DFT results

Task: estimate the DFT (PBEsol) result for Zn4Ba3Ge2 (110) (#12) (16.5 Å thin film).
Answer: work function φ 3.20 eV

Q: What does rMS-RPBEl give for double perovskite CoCa2TeO6 (010) (11.2 Å thin film)?
A: The valence band maximum below the vacuum level is 4.98 eV.

Task: estimate the DFT (PBEsol) result for neutral antisite magnesium on the aluminum sublattice (MgAl) in AlPt5Mg4 (#123) (40 atoms/cell).
Answer: density of states within about 0.4 eV of the Fermi energy 0.241 states/eV per atom

Task: estimate the DFT (PBEsol) result for the (11-20) surface of CaAuAs (P-6m2) (10.8 Å film) (remark: doubtful).
Answer: work function φ 3.88 eV

Q: What does r2SCAN meta-GGA give for Y6SiS5 (#12)?
A: The E_form is -2.12 eV per atom.

Task: estimate the optB86b-vdW result for a neutral In vacancy (site 4 of 5) in In5Ga2As2Sb5 (R3m) (42-atom cell).
Answer: density of states within about 0.4 eV of the Fermi energy 0.220 states/eV per atom

Q: What does r2SCAN+rVV10 give for the (110) surface of CaMoO4 (I41/amd) (10.4 Å film)?
A: The surface energy is 0.71 J/m2.

Q: What does r2SCAN meta-GGA give for Sc8P4SeS3 (Fmm2)?
A: The volumetric mass density is 3.671 g cm⁻³, the ⟨dNN⟩ is 2.599 Å, the length of lattice vector a is 7.484 Å, the b is 10.57 Å, the unit cell dimension c is 15.06 Å and the mean Se–neighbor distance (6 nearest neighbors) is 2.740 Å.

Task: estimate the r2SCAN meta-GGA result for Y2Mg (001) (#63) (10.8 Å thin film).
Answer: ⟨dNN⟩ 3.288 Å, slab thickness between the outermost nuclei 8.372 Å and minimum interatomic distance 3.256 Å

Q: What does OFR2 give for Cs3As2Cl9 (#164)?
A: The calculated max. energy gap near EF is 2.565 eV and the calculated electronic gap between occupied and empty levels is 2.565 eV.

Task: estimate the vdW-DF-C09 result for a neutral strontium-site vacancy (VSr) in Ga4AgAu3Sr2 (#115) (30 atoms/cell).
Answer: density of states within about 0.4 eV of the Fermi energy 0.447 states/eV per atom

Q: What does DFT-LDA give for a selenium-on-bismuth substitution (SeBi) (site 2 of 2) in rhombohedral barium bismuth oxide (substitution level 1/6) (remark: doubtful: it includes the strain energy of another functional's geometry)?
A: The energy of substitution is 0.76 eV.

Task: estimate the DFT (PBEsol) result for SnInNi6 (#187).
Answer: calculated bandgap energy 0.00 eV

Q: What does HSE06 hybrid DFT give for a bismuth-on-tellurium substitution (BiTe) (next to 4 Cd) in Cd3PbSe2Te2 (#8) (substitution level 1/8) (remark: doubtful: the k-mesh, or the interpolation on it, may be too coarse)?
A: The calculated max. energy gap near EF is 1.043 eV.

Task: estimate the DFT (PBEsol) result for CuMgAs (10-10) (#186) (14.2 Å thin film).
Answer: work function φ 4.63 eV

Task: estimate the HSE06 hybrid DFT result for La4H11F (#8).
Answer: mean F–neighbor distance (9 nearest neighbors) 2.594 Å and mean H–neighbor distance (9 nearest neighbors) 2.502 Å